Calculated properties

| Compound | Symmetry | Case | Theory | Result |
|---|---|---|---|---|
| w-BN | - | sheared by +0.75% between the [11-20] and [0001] axes | DFT (PBEsol) | average nearest-neighbor distance ⟨dNN⟩ 1.557 Å; shortest center-to-vertex distance in the B coordination polyhedron 1.557 Å; largest B–ligand distance in the first coordination shell 1.575 Å |
| NbSi2 | P6422 | on the lattice of CrSi2 | DFT (PBEsol) | average nearest-neighbor distance ⟨dNN⟩ 2.444 Å; Nb-site bond length averaged over the 10 nearest neighbours 2.498 Å |
| D022 NbPd3 | I4/mmm | sheared by +2.4% between the [001] and [110] axes | DFT (PBEsol) | average nearest-neighbor distance ⟨dNN⟩ 2.740 Å; shortest center-to-vertex distance in the Pd coordination polyhedron 2.738 Å; largest Pd–ligand distance in the first coordination shell 2.804 Å |
| RbYS2 | R-3m | +1.6% biaxial strain in the (0001) plane, other dimensions held | DFT (PBEsol) | average nearest-neighbor distance ⟨dNN⟩ 2.903 Å; shortest center-to-vertex distance in the S coordination polyhedron 2.765 Å; largest S–ligand distance in the first coordination shell 2.765 Å |
| Al2BAs3 | P3m1 | +2.4% shear strain between [1-100] and [0001] | DFT (PBEsol) | average nearest-neighbor distance ⟨dNN⟩ 2.265 Å; shortest center-to-vertex distance in the Al coordination polyhedron 2.387 Å; largest Al–ligand distance in the first coordination shell 2.467 Å |
| rock-salt HfC | - | sheared by +1.5% between the [001] and [110] axes | DFT (PBEsol) | average nearest-neighbor distance ⟨dNN⟩ 2.303 Å; shortest center-to-vertex distance in the Hf coordination polyhedron 2.303 Å; largest Hf–ligand distance in the first coordination shell 2.303 Å |
| InAlN2 | R3m | in the GaAlN2 lattice | DFT (PBEsol) | average nearest-neighbor distance ⟨dNN⟩ 1.872 Å; In-site bond length averaged over the 4 nearest neighbours 2.003 Å |
| WC-type NbN | P-6m2 | under uniaxial strain of +2% in the [11-20] direction, other dimensions fixed | DFT (PBEsol) | average nearest-neighbor distance ⟨dNN⟩ 2.220 Å; shortest center-to-vertex distance in the Nb coordination polyhedron 2.220 Å; largest Nb–ligand distance in the first coordination shell 2.234 Å |
| ScMgGe | P63mc | in the ScAuGe lattice | DFT (r2SCAN) | average nearest-neighbor distance ⟨dNN⟩ 2.651 Å; Mg-site bond length averaged over the 7 nearest neighbours 2.797 Å |
| NbW3 | Pm-3m | on the lattice of NbIr3 | DFT (PBEsol) | average nearest-neighbor distance ⟨dNN⟩ 2.745 Å; W-site bond length averaged over the 12 nearest neighbours 2.745 Å |
| Al2PAs | P3m1 | +2.4% biaxial strain in the (11-20) plane, other dimensions held | DFT (PBEsol) | average nearest-neighbor distance ⟨dNN⟩ 2.433 Å; shortest center-to-vertex distance in the P coordination polyhedron 2.423 Å; largest P–ligand distance in the first coordination shell 2.440 Å |
| C15 ZrV2 | Fd-3m | on the lattice of ZrMo2 | DFT (PBEsol) | average nearest-neighbor distance ⟨dNN⟩ 2.818 Å; V-site bond length averaged over the 6 nearest neighbours 2.665 Å |
| fluorite CdF2 | Fm-3m | on the lattice of HgF2 | DFT (PBEsol) | average nearest-neighbor distance ⟨dNN⟩ 2.401 Å; Cd-site bond length averaged over the 8 nearest neighbours 2.401 Å |
| LiIrAl2 | Fm-3m | on the lattice of LiIrGa2 | DFT (PBEsol) | average nearest-neighbor distance ⟨dNN⟩ 2.605 Å; Al-site bond length averaged over the 8 nearest neighbours 2.605 Å |
| rhombohedral BaTiO3 | R3m | +1.5% biaxial strain in the (0001) plane, other dimensions held | DFT (r2SCAN) | average nearest-neighbor distance ⟨dNN⟩ 2.061 Å; shortest center-to-vertex distance in the O coordination polyhedron 1.879 Å; largest O–ligand distance in the first coordination shell 1.879 Å |
| D022-TiGa3 | - | ε_biax = +1% in the (001) plane, all other strains zero | DFT (PBEsol) | average nearest-neighbor distance ⟨dNN⟩ 2.675 Å; shortest center-to-vertex distance in the Ga coordination polyhedron 2.675 Å; largest Ga–ligand distance in the first coordination shell 2.878 Å |